Calculated properties

crystal & space group & theory & theoretical density [g/cm³] & avg. NN distance rNN [Å] & unit-cell edge length a [Å] & unit-cell edge length b [Å] & c-axis length [Å] & β (conventional cell) [°] \\
\hline
Al₃BAsP₃ & Cm & r2SCAN & 2.881 & 2.190 & 12.41 & 3.735 & 6.541 & 99.38 \\